First-principles data

[r2SCAN+SOC] RhPt2Sn in P4/mmm, no. 123, uniaxial strain ∥ [110]: -2.4%: density of states within about 0.2 eV of the Fermi energy = 0.600 states/eV per atom, avg. Fermi velocity vF = 3.052 10⁵ m/s, strain energy = 8.619 meV/atom, axial stress under uniaxial loading (tensile positive) = -7.703 GPa
[WC+SOC] CaRu2Sb2 in I4/mmm, on the lattice of LaRu2Sb2: density of states within about 0.2 eV of the Fermi energy = 0.361 states/eV per atom